First-principles data

formula	case	theory	remark	result
silanol-terminated SiO₂(101) in the α-cristobalite structure, αOH = 4.9 OH/nm² (single silanols only)	reaction O-Co(C5H5)* + H2S → O-Co(SH)* + CpH (co-reactant's ligand exchange; following O-H* + CoCp2 → O-Co(C5H5)* + CpH; the grafted Co is bonded to one O and one OH of the surface), lateral cell area of 1.63 nm²	r2SCAN+rVV10	this method missed its lab check on barriers; a higher saddle may lie on the way; a spin crossing wasn't calculated; its electronic state is in doubt; the reference surface isn't in its lowest form	ΔE‡ measured from the infinitely separated reactants -0.43 eV
hydrogen-terminated GaN(0001̄) surface	reaction SiH2(g) + H* → SiH3* (insertion in a surface bond) at a surface N atom, 75% H coverage of the top-layer atoms, lateral cell area 1.05 nm²	rev-vdW-DF2//r2SCAN+rVV10	not checked against measurements; a structure isn't fully relaxed	ΔE‡ measured from the infinitely separated reactants 0.21 eV
glassy As₂Se₃	reaction Se-Se + H2 → Se-H + H-Se of one molecule with one Se-Se bond, one selected 2.37 Å bond with a low TS, the attacked Se bonded to 1 Se and 1 As, the leaving Se bonded to 1 Se and 1 As at 86° to the bond	rev-vdW-DF2 on r2SCAN+rVV10 geometries	barely checked against measurements; a learned potential made the glass; other bonds change too; probably about 0.2 eV too low, to judge by coupled cluster on molecules	TS energy (relative to the isolated molecule and bare glass) 1.20 eV; energy barrier relative to the most stable pre-reaction complex at the bond 1.14 eV
glassy Nb₂O₅	reaction Nb-O + NH3 → Nb-NH2 + H-O of one molecule with one Nb-O bond, one representative bond, d(Nb–O) = 2.01 Å, forming ∠Nb–O–Nb = 105° and 124°, attacked Nb bound to 5 O, leaving O to 3 Nb	PBE0-D3(BJ) on r2SCAN+rVV10 geometries	barely checked against measurements; a learned potential made the glass; other bonds change too; probably about 0.2 eV too low, to judge by coupled cluster on molecules; the search is unsure in glasses with a metal	TS energy (relative to the isolated molecule and bare glass) 1.65 eV
glassy InGaZnO₄	reaction Ga-O + NH3 → Ga-NH2 + H-O of one molecule with one Ga-O bond, reaction at Ga in 4-fold O coordination, cleaving a representative 1.84 Å bond to O that is linked to 2 Ga and 1 Zn at 115° and 122° to the cleaved bond	r2SCAN+rVV10	barely checked against measurements; a learned potential made the glass; other bonds change too; probably about 0.2 eV too low, to judge by coupled cluster on molecules; the search is unsure in glasses with a metal; the attacked bond doesn't fully break; includes a lasting rearrangement of the glass	TS energy (relative to the isolated molecule and bare glass) 1.94 eV
amorphous ZnSnO3	reaction Sn-O + H2 → Sn-H + H-O of one molecule with one Sn-O bond, at one 1.96 Å bond picked for a low transition state, with the attacked Sn bonded to 5 O, and the leaving O to 2 Zn and 1 Sn at angles of 104° and 124° to the bond	r2SCAN+rVV10	barely checked against measurements; a learned potential made the glass; probably about 0.2 eV too low, to judge by coupled cluster on molecules; the search is unsure in glasses with a metal; reducing the cations instead may be far more favourable; the attacked bond doesn't fully break; the energy may include a settling of the glass; a higher saddle may lie on the way	TS energy (relative to the isolated molecule and bare glass) 1.11 eV
amorphous SiBCN containing 8 atomic percent hydrogen (modeled as Si₂₈B₂₄N₅₄C₈H₁₀)	reaction Si-N + CH3OH → Si-OCH3 + H-N of one molecule with one Si-N bond, one 1.84 Å bond screened for low saddle-point and product energies, nearest neighbours 4 N for the attacked Si and 3 Si for the leaving N, whose remaining bonds lie 108° and 129° from this one	r2SCAN on r2SCAN+rVV10 geometries	barely checked against measurements; the glass is a bond-switching model; this glass's gap and easiest reactions may be those of defects; probably about 0.2 eV too low, to judge by coupled cluster on molecules	TS energy (relative to the isolated molecule and bare glass) -0.23 eV; energy barrier relative to the most stable pre-reaction complex at the bond 0.42 eV
Si(111), with one F on each top Si atom	etch step (*Si)SiF3 + Br(g) → *Si• + SiBrF3(g) (Br• breaking the last Si-Si back bond; once the site has reacted with 2 F2), 1.15 nm² cell	HSE06-D3(BJ)//r2SCAN+rVV10 with a CCSD(T) cluster correction	this method missed its lab check on barriers; an adsorbed atom starts beneath the surface; its electronic state is in doubt; semilocal DFT tends to lower or remove radicals' barriers; without the halogen atom's spin-orbit coupling	relative energy of the transition state, with the separated reactants as zero 0.48 eV
a-SiC:H with 42 at.% H (modeled as Si₄₀C₄₄H₆₀)	reaction Si-C + HBr → Si-Br + H-C of one molecule with one Si-C bond, one 1.9 Å bond, chosen for its low-lying saddle point, between the attacked Si (bonded to 4 C) and the leaving C (bonded to 4 Si, at 84°, 104° and 136° to the bond)	PBE0-D3(BJ) on r2SCAN+rVV10 geometries	barely checked against measurements; the glass is a bond-switching model; probably about 0.2 eV too low, to judge by coupled cluster on molecules; the highest of 2 saddles	TS energy (relative to the isolated molecule and bare glass) 0.37 eV
glassy GeSe	reaction Ge-Se + HCl → Ge-Cl + H-Se of one molecule with one Ge-Se bond, local geometry of one site selected for a low transition state: Ge–Se 2.55 Å, Ge–Se–Ge 107°, 2 Se nearest neighbours at the attacked Ge, 2 Ge at the leaving Se	r2SCAN on r2SCAN+rVV10 geometries	barely checked against measurements; a learned potential made the glass; probably about 0.2 eV too low, to judge by coupled cluster on molecules; the attacked bond doesn't fully break	TS energy (relative to the isolated molecule and bare glass) 0.61 eV; energy barrier relative to the most stable pre-reaction complex at the bond 0.27 eV
amorphous Si₃N₄ surface terminated with 4.3 NH₂ and 4.3 NH per nm²	etch step (*N)3SiF + HF(g) + HF(g) → (*N)2SiF2 + *NH + HF(g) (HF breaking the Si-N back bond, with a second HF as the proton's relay), at the silicon atom that originally has one 1.60 Å Si-F bond and 1.73, 1.76 and 1.78 Å Si-N bonds, losing the 1.78 Å bond, 1.16 nm² per cell	r2SCAN+rVV10	this method missed its lab check on barriers; a higher saddle may lie on the way; its edge-sharing tetrahedra may be unusually reactive; one patch of a glass that a learned potential made; one site of one small amorphous model; the surface is metastable, as it has a lower form	transition-state energy minus the sum of the isolated reactant energies -0.86 eV; reverse activation energy relative to the adsorbed products 1.72 eV
F-covered bixbyite In₂O₃(111) with 3.4 F atoms per nm²	ligand transfer F* + Al(CH3)3 → CH3* + AlF(CH3)2, which hands CH3 to a top In atom (originally bonded to 3 O and 3 F; already with 2 CH3 in place of as many F; already 2.7 Å from its original site), A = 1.78 nm² per surface cell	HSE06-D3(BJ)//r2SCAN+rVV10	r2SCAN+rVV10 missed its lab check on barriers; a higher saddle may lie on the way	relative energy of the transition state, with the separated reactants as zero -1.13 eV